Calculated properties

| Formula | Case | Functional | Remark | Log10 of the rate constant of crossing the barrier in s⁻¹ (from the adsorbed state, 800 °C) | Log10 of the rate constant of crossing the barrier in s⁻¹ (from the adsorbed state, 1000 °C) |
|---|---|---|---|---|---|
| clean Si(001)-(2×1) surface, ε_xx = ε_yy = +3.0% | reaction Si2H6(g) → SiH3* + SiH3* (dissociative adsorption; the two halves go to facing atoms of two dimer rows) at whichever two nearby dimer atoms give the lowest path (bare Si and bare Si), 2.51 nm² cell | transition-state theory on HSE06-D3(BJ)//r²SCAN+rVV10 | r2SCAN+rVV10 missed its lab check on barriers; a bare dimer is flat rather than buckled in some state; a barrierless path may exist; a spin crossing wasn't calculated; its electronic state is in doubt; on this stretched face a flat dimer may be lower | 10.0 | 10.4 |